Computed values

formula & space group & system & method & result & experiment \\
\hline
Mg$_{2}$SiO$_{4}$ & Fd$\bar{3}$m, no. 227 & +3% equibiaxial strain in (110) & r2SCAN+D4 & lowest optical phonon at the zone centre (negative if imaginary) 183.7 cm⁻¹; mean electronic relative permittivity 2.923; long-wavelength refractive index (mean over directions) 1.710 & unstrained Mg2SiO4 (forsterite, Pnma): refractive index = 1.66 (at 589 nm) \\
Lu$_{6}$TeO$_{12}$ & R$\bar{3}$, no. 148 & in the Y$_{6}$TeO$_{12}$ lattice & DFT-PBEsol & lowest optical phonon at the zone centre (negative if imaginary) 76.48 cm⁻¹ & - \\
LaCuSeTe & R$\bar{3}$m, no. 166 & - & MACE-MPA-0 (machine-learned potential) & lowest optical phonon at the zone centre (negative if imaginary) 38.17 cm⁻¹ & - \\
Zr-Fe-Rh-Ga compound ZrFeRhGa & F$\bar{4}$3m, no. 216 & under 6 GPa pressure & DFT-r2SCAN & lowest optical phonon at the zone centre (negative if imaginary) 202.3 cm⁻¹ & - \\
vanadium molybdenum sulfide (VMoS$_{4}$) & Pm, no. 6 & - & HSE06+D3(BJ) & lowest optical phonon at the zone centre (negative if imaginary) 179.8 cm⁻¹ & - \\
hafnium selenide (HfSe$_{2}$) & R$\bar{3}$m, no. 166 & - & HSE06+D3(BJ) & lowest optical phonon at the zone centre (negative if imaginary) 108.6 cm⁻¹ & - \\
Co2HfSi2 & I4/mmm & +2% biaxial strain in the (110) plane & DFT-PBEsol & lowest optical phonon at the zone centre (negative if imaginary) 125.0 cm⁻¹ & - \\
Hf-Mn-Rh compound Hf$_{2}$MnRh & P4/mmm, no. 123 & - & SevenNet-l3i5 (machine-learned potential) & lowest optical phonon at the zone centre (negative if imaginary) 33.04 cm⁻¹ & - \\
Al2AsPSe8 & P1 & on the lattice of Sc2AsPSe8 & SevenNet-0+D3(BJ) (machine-learned potential) & lowest optical phonon at the zone centre (negative if imaginary) 32.00 cm⁻¹ & - \\
lanthanum scandium oxide (LaSc$_{3}$O$_{6}$) & R3, no. 146 & - & r2SCAN+D3(BJ)-ATM & lowest optical phonon at the zone centre (negative if imaginary) 115.3 cm⁻¹; mean electronic relative permittivity 4.488; long-wavelength refractive index (mean over directions) 2.119; birefringence (extraordinary less ordinary index) -0.079 & - \\
GaAl$_{3}$N$_{3}$As & P3m1, no. 156 & -1.6% equibiaxial strain in (0001) & DFT-HSE06 & lowest optical phonon at the zone centre (negative if imaginary) 60.32 cm⁻¹ & - \\
InGaSTe & P$\bar{3}$m1, no. 164 & -1.5% biaxial strain in (0001), no Poisson relaxation & PET-MAD-S 1.6+D3(BJ) (machine-learned potential) & lowest optical phonon at the zone centre (negative if imaginary) 22.10 cm⁻¹ & - \\